monoclinic HfO$_2$ (P2$_1$/c), Si-on-Hf substitution paired with interstitial O, charge -1, spin 1/2, about C1 symmetry, nucleus: O with 3 Hf at 2.00 to 2.14 Å and 1 O at 2.26 Å, 3.64 Å from the atom with the most spin / HSE06 (remark: this charge is never the stable one) / atomic p spin population ρ$_p$ (PAW sphere): 0.026 electrons
alpha-quartz SiO$_2$ (P3$_2$21), oxygen divacancy, charge -1, spin 1/2, about C2 symmetry, nucleus: O with 2 Si at 1.61 Å, 3.67 Å from the atom with the most spin, mean of 2 alike / HSE06 / atomic p spin population ρ$_p$ (PAW sphere): 0.002 electrons
theta-Al$_2$O$_3$, vacancy on the O sublattice, charge +1, spin 1/2, on the O site with 3 Al at a mean 1.83 Å, about Cs symmetry, nucleus: O with 4 Al at 1.84 to 1.99 Å, 4.19 Å from the atom with the most spin / HSE06 (remark: this charge is never the stable one) / atomic p spin population ρ$_p$ (PAW sphere): 0.014 electrons
beta-Si3N4 (P63/m), Mg on Si's site next to O on N's site, charge +1, spin 1, on the N site with 3 Si at a mean 1.74 Å, about C1 symmetry, nucleus: N with 2 Si at 1.73 to 1.74 Å and 1 Mg at 2.01 Å, 3.09 Å from the atom with the most spin / HSE06 / atomic p spin population ρ$_p$ (PAW sphere): 0.458 electrons
monoclinic ZrHfO$_4$ (Pc), vacancy on the Hf sublattice, polar orthorhombic phase, Hf and Zr in alternate (001) planes, charge -3, spin 1/2, about C1 symmetry, nucleus: O with 1 Hf at 2.11 Å, 1 Zr at 2.14 Å and 1 O at 2.20 Å, with the most spin / HSE06 (remark: this charge is never the stable one) / atomic p spin population ρ$_p$ (PAW sphere): 0.664 electrons
monoclinic ZnGaInO$_4$ (P2/m), F-on-O substitution paired with a F interstitial, Ga and Zn ordered in rows, charge +1, spin 1/2, on the O site with 2 Ga and 2 Zn at a mean 1.99 Å, about C1 symmetry, nucleus: O with 1 Ga at 1.90 Å and 2 Zn at 2.00 to 2.02 Å, 2.29 Å from the atom with the most spin / HSE06 / atomic p spin population ρ$_p$ (PAW sphere): 0.393 electrons
monoclinic ZrO$_2$, C-on-O substitution, charge -1, spin 1/2, on the O site with 4 Zr at a mean 2.21 Å, about C1 symmetry, nucleus: O with 3 Zr at 2.05 to 2.17 Å, 2.96 Å from the atom with the most spin / HSE06 (remark: this charge is never the stable one) / atomic p spin population ρ$_p$ (PAW sphere): 0.016 electrons
α-GaN, vacancy on the Ga sublattice, charge 0, spin 3/2, about C3v symmetry, nucleus: N with 3 Ga at 1.92 Å, with the most spin, mean of 4 alike / HSE06 / atomic p spin population ρ$_p$ (PAW sphere): 0.445 electrons